Calculated properties

Compound & Symmetry & Case & Theory & Result \\
\hline
LaAu2Zn & Pnma, #62 & - & r²SCAN & field gradient Vzz (Au) -20.6 ×10²¹ V/m²; field gradient's asymmetry (Au) 0.18 \\
Be (0001) coating on K-terminated KMgF3 (001) (cubic perovskite structure) & - & - & r2SCAN+rVV10 & spacing 3.27 Å \\
SmZn2 & Imma, #74 & - & r²SCAN & formation energy -0.4 eV per atom \\
NbNiTe5 & Cmcm, #63 & conduction electrons & HSE06 + spin-orbit coupling & Seebeck coefficient at 900 K (doping 1e+18 per cm³) -2 μV/K; Seebeck coefficient at 900 K (doping 1e+19 per cm³) -2 μV/K; Seebeck coefficient at 900 K (doping 1e+20 per cm³) -2 μV/K; Seebeck coefficient at 900 K (doping 1e+21 per cm³) -2 μV/K \\